DFT results

Formula, Symmetry, Case, Theory, Specific surface energy [J/m²]
Cu2Ga2Te3S, C2, (101) slab, r²SCAN+rVV10, 0.53
Ti3Ni4Zn, R-3m, (01-18) slab, r2SCAN, 1.82
La3Pd2In3, P-62m, (11-20) slab, r2SCAN, 0.96
Au2Al3, P-3m1, (01-11) slab, r2SCAN, 0.79
Gd7Ni2Te2, Imm2, (013) slab, r2SCAN, 0.83
Sr2ZnAl7, P-4m2, (100) surface, r2SCAN, 0.91
La6IrO12, R-3, (0001) surface, r2SCAN, 0.72
CaAl2SiN4, I-42m, (102) surface, r2SCAN, 1.79